formula, case, functional, remark, shortest Cu-N distance from the solute [Å], shortest Cu-Al distance from the solute [Å], Bader charge of the Cu solute [e], Voronoi volume of the Cu solute [Å3]
Cu on the Ru site at the coincidence interface between RuAl(110) and N-terminated TiN(111), "most stable site, one solute atom per 1.64 nm², matched at 13:21 surface cells, rotated by 11.3°, TiN strained by 1.7% and -1.2%", r²SCAN, "an idealized interface, with no sites tried inside the TiN", 1.95, 2.53, -0.48, 12.5